Simulation summary

We ran PBEsol on r²SCAN+rVV10 geometries on Ge_Ga substitutional defect at the 180° DW on (213̄0) in wz-GaN (IDB* model, kink interval 2½ cells, step mechanism: kink motion, charge: +1, wall area per defect: 87 Å²) (remark: not checked against measurements; uncorrected for its images' field, which can attract the wall) and found that its binding energy to the wall (positive if they attract) is 0.099 eV and its size of its energy difference between the two domains is 0.000 eV.
We ran LDA on r²SCAN+rVV10 geometries on Fe_Zn substitutional defect at the 180° DW on (213̄0) in wz-ZnO (IDB* model, kink interval 2½ cells, step mechanism: kink motion, charge: +1, wall area per defect: 89 Å²) (remark: not checked against measurements; uncorrected for its images' field, which can attract the wall) and found that its binding energy to the wall (positive if they attract) is 0.080 eV and its size of its energy difference between the two domains is 0.000 eV.
We ran PBEsol on r²SCAN+rVV10 geometries on Si_Ga substitutional defect at the 180° DW on (112̄0) in wz-GaN (wall: armchair IDB, defect charge: +1, wall area per defect: 114 Å²) (remark: not checked against measurements; uncorrected for its images' field, which can attract the wall) and found that its binding energy to the wall (positive if they attract) is 0.123 eV and its size of its energy difference between the two domains is 0.000 eV.
When Si-for-Hf substitution at the (010)-plane 180° ferroelectric domain wall in o-phase (Pca2_1) HfO₂ (with the tetragonal pattern reversed and the polar layers in register, which is locally Pbca, at -2% biaxial strain across the polar axis, charge 0, defect at (0, 0, 0) of the non-polar parent's cell, one defect per 52 Å² of wall) is calculated with LDA on r²SCAN+rVV10 geometries (remark: not checked against measurements), the binding energy to the wall (positive if they attract) is 0.016 eV and the size of its energy difference between the two domains is 0.000 eV.
We ran r²SCAN on r²SCAN+rVV10 geometries on an O vacancy at the 180° domain wall on (010) in polar orthorhombic (Pca2₁) HfO₂ (with the tetragonal pattern reversed and the polar layers in register, which is locally Pbca, at -2% biaxial strain across the polar axis, charge +2, defect at (0.25, 0.75, 0.25) of the non-polar parent's cell, 3-fold O site, one defect per 52 Å² of wall) (remark: not checked against measurements; uncorrected for its images' field, which can attract the wall) and found that its binding energy to the wall (positive if they attract) is -0.004 eV and its size of its energy difference between the two domains is 0.000 eV.
We ran r²SCAN+rVV10 on Fe in place of Ti paired with a vacancy of O at the 180° domain wall on (100) in tetragonal BaTiO3 (with a and b clamped to SrTiO3, charge +1, defect at (0.5, 0.5, 0.5) and (0, 0.5, 0.5) of the non-polar parent's cell, one defect per 65 Å² of wall) (remark: not checked against measurements; uncorrected for its images' field, which can attract the wall) and found that its binding energy to the wall (positive if they attract) is 0.039 eV and its size of its energy difference between the two domains is 0.001 eV.
When P_N substitutional defect at the 180° DW on (213̄0) in wz-GaN (IDB* model, kink interval 2½ cells, step mechanism: kink motion, charge: 0, wall area per defect: 87 Å²) is calculated with HSE06 on r²SCAN+rVV10 geometries (remark: not checked against measurements), the binding energy to the wall (positive if they attract) is 0.034 eV and the size of its energy difference between the two domains is 0.000 eV.
When tetragonal BaTiO₃ with Mg replacing Ti at the 180° domain wall on (100) (strained to match SrTiO₃ in a and b, defect carrying charge -2 at (0.5, 0.5, 0.5) in units of the non-polar parent's lattice vectors, sheet density of one defect per 65 Å² of wall) is calculated with LDA on r²SCAN+rVV10 geometries (remark: not checked against measurements; the defect partly reverses its neighbours; uncorrected for its images' field, which can attract the wall), the binding energy to the wall (positive if they attract) is 0.036 eV and the size of its energy difference between the two domains is 0.000 eV.
We ran HSE06 on r²SCAN+rVV10 geometries on Sc-for-Zr substitution at the (010)-plane 180° ferroelectric domain wall in o-phase (Pca2_1) ZrO₂ (Pbca-like wall, tetragonal mode reversed, polar layers in registry, charge state -1, defect at (0, 0, 0) in the nonpolar parent cell, one defect per 54 Å² of wall) (remark: not checked against measurements; uncorrected for its images' field, which can attract the wall) and found that its binding energy to the wall (positive if they attract) is 0.026 eV and its size of its energy difference between the two domains is 0.001 eV.
When Zn in place of Al at the 180° domain wall on (10-10) in wurtzite AlN (the zigzag inversion boundary IDB*, charge -1, one defect per 185 Å² of wall) is calculated with r²SCAN+rVV10 (remark: not checked against measurements; uncorrected for its images' field, which can attract the wall), the binding energy to the wall (positive if they attract) is 0.049 eV and the size of its energy difference between the two domains is 0.000 eV.